amorphous Si3N4 film surface with NH2 and NH site densities of 4.3 and 4.3 nm⁻², respectively, reaction N-H* + MoCl5 → N-MoCl4* + HCl at a full inhibitor layer of 1,2-ethanedithiol (bound by ethanedithiol + NH2* → C2H5S2* + NH3; 3.4 per nm²), supercell area of 1.16 nm² | rev-vdW-DF2//r2SCAN+rVV10 (remark: not checked against measurements; its edge-sharing tetrahedra may be unusually reactive; one patch of a glass that a learned potential made; the reference layer relaxed to a lower form; the slab has a lower form) | TS energy relative to separated reactants 1.20 eV | barrier height measured from the adsorbed state 2.21 eV | change in transition-state energy due to the inhibitor (inhibited − uninhibited, most favorable site on each) 2.04 eV | E(adsorbed products) − E(separated reactants) 0.15 eV | reaction energy to the fully separated products, referenced to the separated reactants -0.07 eV
amorphous Al2O3 surface with an OH density of 7.2 nm⁻², reaction Mo(cht)(CO)3 → Mo(cht)(CO)2* + CO (Mo(cht)(CO)3 = tricarbonyl(cycloheptatriene)molybdenum) at a full inhibitor layer of bis(dimethylamino)dimethylsilane (bound by SiMe2(NMe2)2 + H* → SiC4H12N* + C2H7N; 1.8 per nm²), less one molecule per cell,, supercell area of 1.11 nm² | rev-vdW-DF2//r2SCAN+rVV10 (remark: not checked against measurements; one patch of a glass that a learned potential made; the slab has a lower form) | TS energy relative to separated reactants 0.55 eV | barrier height measured from the adsorbed state 1.42 eV | change in transition-state energy due to the inhibitor (inhibited − uninhibited, most favorable site on each) 0.12 eV | E(adsorbed products) − E(separated reactants) 0.19 eV | reaction energy to the fully separated products, referenced to the separated reactants 0.02 eV